DFT results

* interfacial diffusion of Pd at the Cu(111)/Ru(0001) coincidence interface, matched at 13:12 surface cells, rotated by 16.1°, Ru strained by -2.7% and -2.7%: r²SCAN (remark: this method missed its lab check; an idealized interface) migration barrier of the pair of substitutional Pd and a vacancy on Cu sites (along [-101]) 0.84 eV, migration barrier of the pair of substitutional Pd and a vacancy on Cu sites (along [1-21]) 0.84 eV
* tetragonal Si2W [I4/mmm, tetragonal], Ca diffusion by exchange with a vacancy, on Si's site, paired with a vacancy of Si, rich limits set by the pure elements or spontaneous vacancies, ignoring other compounds: RPBE on r2SCAN geometries (remark: the same calculation in r2SCAN missed its lab check; may not be converged with the cell's size; diffusion in real samples may be far faster) activation energy of diffusion with equilibrium vacancies (W-rich) 1.87 eV, activation energy of diffusion with equilibrium vacancies (Si-rich) 2.33 eV
* pristine MgO(100), C atom (bonded to 3 H and C; one of 6 alike) of intact adsorbed SiH2(NHtBu)2, coverage 0.71 per nm²: HSE06 ΔSCF on r2SCAN+rVV10 geometries (remark: not checked against measurements) core-level C 1s binding-energy shift (relative to C bonded to 3 H and C in gaseous SiH2(NHtBu)2) -0.85 eV
* bare α-Al2O3(0001), band of the rock of CH3 bonded to N (the 2nd highest in wavenumber of 4 such; one mode per cell) at the reacting site after the step SiMe2(NMe2)2 → SiMe2(NMe2)* + NMe2*, 1.4 nm² cell: r2SCAN+rVV10 (remark: such values missed their lab check in r2SCAN+rVV10; other bonds also changed, which the equation doesn't show; the product may have lower forms) harmonic wavenumber 1243 cm-1
* Bi at the Σ7 (321)/[-111] symmetric tilt GB in bcc Mo, most stable site, one solute atom per 0.93 nm²: r²SCAN shortest Bi-Mo distance from the solute 2.78 Å, Bader charge of the Bi solute -0.28 e, Voronoi volume of the Bi solute 20.0 Å³
* single Au adatom on Ru(0001) with both in-plane lattice constants reduced by 1.5%: transition-state theory on r2SCAN+rVV10 (remark: not checked against measurements; the program warned about an electronic state) rate per path of hopping in the easiest direction (25 °C) 1.7e+10 s⁻¹, rate per path of hopping in the easiest direction (100 °C) 3.9e+10 s⁻¹
* amorphous SiO2 with 4.1 OH groups/nm², O atom (in C2H7O3Si; bonded to H and Si; donating an H bond to O) of the adsorbed product of the step O-Si(OMe)3* + H2O → O-Si(OH)(OMe)2* + MeOH (earlier: Si(OMe)4 binds at O-H and loses OMe as MeOH), coverage 0.69 per nm²: HSE06 ΔSCF on r2SCAN+rVV10 geometries (remark: its lab check passed, but had no case like this; one small patch, and a learned potential made the glass; the surface is metastable, as it has a lower form; the product may have lower forms) core-level O 1s binding energy (from the vacuum level of the adsorbate-free surface, calibrated to one measured line) 537.98 eV, core-level O 1s binding-energy shift (relative to the substrate's own line) -0.19 eV
* anatase O2Ti, Cu interstitial defect (Cu_i), in the lowest form on its migration path: r²SCAN (remark: not checked against measurements) relaxation volume (charge +1, Fermi level at the valence band top) 7.0 Å³, relaxation volume (charge +1, Fermi level at the conduction band bottom) 6.4 Å³
* W monomer on Ta(110) with a quarter of the first-layer atoms replaced by Zr: r2SCAN+rVV10 (remark: not checked against measurements; the slab's magnetism may be an artefact; the added element's arrangement is assumed) hopping diffusion barrier in the easiest direction 1.616 eV, barrier for exchange with a surface atom 2.121 eV
* protolytic ligand substitution of IrCl3(g) with (CH3)3CNH2(g) that produces Ir((CH3)3CNH)Cl2(g) and releases HCl(g): PW6B95-D3(BJ)//ωB97X-D3(BJ) (remark: the same calculation in ωB97M-V missed its lab check on activation energies; strong spin-orbit coupling is left out) activation enthalpy at 298 K (from separated reactants, singlet path) -7.9 kJ/mol
* GaN [P63mc], recoiling N atom, wurtzite structure, bonded to 4 Ga, 192-atom cell at 0 K, kicked along [0.11 0.08 -0.19 -1], 10° from pointing at a bonded neighbour, on a line that passes 0.3 Å from the Ga atom 1.9 Å ahead, one trajectory after a recoil of 32.6 eV: r2SCAN molecular dynamics kinetic energy of the struck atom (at 293.44 fs) 0.14 eV, kinetic energy of the struck atom (at 437.3 fs) 0.33 eV, kinetic energy of the struck atom (at 658.34 fs) 0.09 eV
* cubic NZr [Fm-3m, cubic], randomly distributed S_N substitutional defects, 2.9 per 100 lattice sites, or 6% of the N sites: GGA-PBEsol root-mean-square displacement of the atoms from their lattice sites 0.08 Å, largest principal strain against the perfect crystal at equal volume (in any cell, uncertain by up to 2 points) 0.3 %